We ran PBEsol on the potassium sodium magnesium hydride KNa₂MgH₅ (Immm) and found that its reciprocal of the direction-averaged inverse hole effective mass is 0.983 m_e, its Voigt–Reuss–Hill shear modulus is 19.44 GPa, its E_VRH is 46.89 GPa, its Poisson's ratio (Voigt–Reuss–Hill average) is 0.206 and its aggregate compressional wave velocity V_P is 5.860 km s⁻¹. We ran r2SCAN on the potassium gallium oxide KGaO₂ (P6₃/mmc) (remark: doubtful) and found that its reciprocal of the direction-averaged inverse hole effective mass is 1.543 m_e.